DFT results

As measured, Fe2N (phase not stated) has a density of 7.08 g/cm³ (X-ray density). As measured, Fe2N (ζ, Pbcn) has a bulk modulus of 162 GPa. At the r²SCAN level, triclinic diiron nitride (P-1, #2) shows a shear modulus of 77.8 GPa, a Young's modulus of 203 GPa, a Poisson ratio of 0.30, a density of 6.81 g/cm³, a hydrostatic bulk modulus of 169 GPa and a universal anisotropy index of 0.12.